Calculated properties

| formula | space group | theory | minimum Drude plasma frequency over polarization directions [eV] | energy of the lowest plasmon mode [eV] | hyperbolic spectral bandwidth Δ(ħω) [eV] |
|---|---|---|---|---|---|
| TiMo2C2 | #15 | r²SCAN | 3.38 | 23.82 | 0.00 |